monoclinic Sr2Y3Sn4 (P2_1/c) | r²SCAN | states at the Fermi level per eV per atom of its element (Sr 4d) 0.16 | states at the Fermi level per eV per atom of its element (Y 4d) 0.41 | states at the Fermi level per eV per atom of its element (Sn 5s) 0.008 | states at the Fermi level per eV per atom of its element (Sn 5p) 0.12
monoclinic Cs3GaTe3 (C2/m) | r2SCAN + spin-orbit coupling | r2SCAN gap with the coupling 1.85 eV
triclinic Li4ZrNbTe2O12 (P1) | r²SCAN | states at the Fermi level per eV per atom of its element (Zr 4d) 0.13 | states at the Fermi level per eV per atom of its element (Nb 4d) 0.45 | states at the Fermi level per eV per atom of its element (Te 5s) 0.30 | states at the Fermi level per eV per atom of its element (Te 5p) 0.016 | states at the Fermi level per eV per atom of its element (O 2p) 0.083
tetragonal Ca2PdPt3As4 (P-4m2) | r²SCAN | mean Bader charge (Ca) 1.47 e | mean Bader charge (Pd) -0.29 e | mean Bader charge (Pt) -0.78 e | mean Bader charge (As) -0.08 e